Calculated properties

According to r²SCAN+rVV10, GaSeS (P1) has a distance to the next valence band of 0.65 eV.
At the DFT-r2SCAN level, Y3RuSi3 (Pnma) shows a nearest neighbours (Ru–Si) of 2.45 Å, a nearest neighbours (Si–Si) of 2.54 Å and a nearest neighbours (Y–Si) of 2.84 Å.
At the DFT-r2SCAN level, Zr3RuN (Cmcm) shows a reflectance (450 nm) of 50 %, a reflectance (550 nm) of 50 %, a reflectance (633 nm) of 54 % and a reflectance (650 nm) of 54 %.
According to DFT-r2SCAN, FeMn₃ (Pmm2) has an elastic constant (C44) of 60.8 GPa, an elastic constant (C55) of 24.4 GPa and an elastic constant (C66) of 31.7 GPa.
At the DFT-r2SCAN level, Heusler SnTiRu₂ shows an energy of formation of -0.65 eV/atom.
At the DFT-r2SCAN level, RuPS (P2₁/c) shows a mean Bader charge (Ru) of 0.43 e, a mean Bader charge (P) of 0.09 e and a mean Bader charge (S) of -0.52 e.
At the DFT-r2SCAN level, Ga₃Cu₃Mg (R3̄) shows a quadrupole coupling size (Cu) of 14.4 MHz, a highest NQR line (Cu) of 7.41 MHz, a field gradient Vzz (Ga) of -9.12 ×10²¹ V/m², a field gradient's asymmetry (Ga) of 0.53, a quadrupole coupling size (Ga) of 37.7 MHz and a highest NQR line (Ga) of 19.7 MHz.
At the DFT-r2SCAN level, ZnPd₉Sb₂ (P4/mmm) shows a unscreened plasma energy of free electrons of 2.07 eV, a plasmonic quality −ε1/ε2 at 633 nm of 0.16, a sunlight absorbed by an opaque piece of 35 %, a daylight through a 10 nm film of 14 %, a width of hyperbolic range of 0.00 eV and a mean interband ε2 from 800 to 2500 nm of 52.
At the r²SCAN+rVV10 level, AuTl₂LiTe₂ (Ibam) shows an energy of formation of -0.42 eV/atom.
According to r²SCAN+U shifted to the HSE06 gap, Co₂MnTi₃P₆O₂₄ (P1) has a refractive index at long wavelengths of 1.84, an electronic permittivity of 3.39, a refractive index at 589 nm of 1.92, a birefringence at long wavelengths of 0.018, a birefringence at 589 nm of 0.014 and an onset of direct absorption at 1 per μm of 2.31 eV.
At the DFT-r2SCAN level, Sn₄PtNi₃Sr₂ (P4̄m2) shows a unscreened plasma energy of free electrons of 4.50 eV, a least unscreened plasma energy over polarisations of 3.19 eV, a lowest plasmon of 12.86 eV, a plasmonic quality −ε1/ε2 at 633 nm of 0.54, a sunlight absorbed by an opaque piece of 38 % and a daylight through a 10 nm film of 40 %.
According to DFT-r2SCAN, Ru₂As₃ (C2/m) has a resistivity times mean free path along worst axis of 43.6 ×10⁻¹⁶ Ω m².